Computed values

| Crystal | Space group | Theory | Remark | Energy of mixing from GeSi3 and GeSn3 in the R3m structure [meV/atom] |
|---|---|---|---|---|
| ordered Ge$_{0.25}$Sn$_{0.375}$Si$_{0.375}$ | R3m, No. 160 | RPBE | doubtful: it includes the strain energy of another functional's geometry | 92.00 |